PET-OMAD-S (machine-learned potential) run on ordered In₀.₄Ga₀.₆N in I4̄m2, neutral gallium self-interstitial (Gaᵢ), 50-atom cell, from the pure elements finished: E_form = 4.62 eV